Computed values

Crystal & Symmetry & Method & Bulk modulus [GPa] \\
\hline
Ta₃Mo & No. 225 & PET-OMAD-S (machine-learned potential) & 194 \\